Simulation summary

We ran BEEF-vdW on rev-vdW-DF2 geometries on an ordered monolayer of the thiol C11H24S (R-SH → RS* + ½ H2, R = undecyl) on bare Cu(111) surface (5.21 molecules/nm², 2 per cell) (remark: this kind of calculation missed its lab check; without the metal adatoms that real thiolates bind; such changes were mostly too negative) and found that its work function shift ΔΦ on coating is -1.29 eV.